We ran CAM-B3LYP on AlNi₂Hf₂Sb in Fdd2 and found that its calculated largest gap near EF is 2.838 eV and its calculated gap between the highest occupied and lowest unoccupied levels is 2.838 eV.